DFT results

crystal; symmetry; case; functional; empty surface state depth below E_C [eV]; average surface stress (f_xx + f_yy)/2 (positive in tension) [N/m]
CuBS2; I-42d, #122; (110) facet, S-terminated, with CuB beneath; DFT-r2SCAN; 0.43; 1.5
MgZnCoF6; P-31c, #163; (10-10) facet, ZnCoF4-terminated, with Mg2F4 beneath; r2SCAN+U; 0.59; 1.2
ZnInAlO4; Cmcm, #63; (001) facet, terminated by half a plane of In, with O beneath; DFT-r2SCAN; 0.31; 0.1
Na2Hf(OH)6; R-3, #148; (10-14) facet, H-terminated, with OH, NaOH and O beneath; r2SCAN+rVV10; 0.50; 0.3
CaY2O4; Pnma, #62; (100) facet, terminated by half a plane of Ca, with O, O, Y, YO, O, O, YO, Y, O, O, 2 Ca and O beneath; DFT-r2SCAN; 0.79; -0.4
SrCu2(BO3)2; I4/mcm; (001) surface, ending in half a plane of Sr over Cu2B2O6; DFT-r2SCAN; 0.18; -0.6
Li3AlH6; R-3; (01-12) surface, ending in LiH2 over Li; DFT-r2SCAN; 0.17; -0.3
Ba2ZnF6; Cmce, #64; (311) facet, terminated by half a plane of F, with 2 F and 2 F beneath; DFT-r2SCAN; 0.11; 0.4
AlSiP3; Pnma, #62; (100) facet, terminated by 3 P, with Al2Si2 beneath; DFT-r2SCAN; 0.18; 1.1
SrPdWO6; P312, #149; (11-22) facet, terminated by half a plane of O, with O, half a plane of O and SrPdW beneath; DFT-r2SCAN; 1.12; 0.4
Ca3Al2N4; C2/c; (101) surface, ending in Al over N; DFT-r2SCAN; 1.01; 1.0
Sr3BCNCl2; Pnma, #62; (100) facet, Cl-terminated, with Cl beneath; DFT-r2SCAN; 0.21; 0.1
SrCu3O4; Cmmm; (111) surface, ending in O over Cu, O and SrCu; DFT-r2SCAN; 0.18; 0.2
CaSiP2; I-42d; (101) surface, ending in half a plane of P over Ca; DFT-r2SCAN; 0.75; 0.0
Cs2Fe(SO4)2·6H2O; P21/c; (010) surface, ending in O over OH; r2SCAN+U; 0.27; 0.4
Ba3P2 (tribarium diphosphide); Ia-3, #206; (111) facet, terminated by 3 Ba, with 3 Ba and 3 Ba beneath; r2SCAN+rVV10; 0.28; 0.5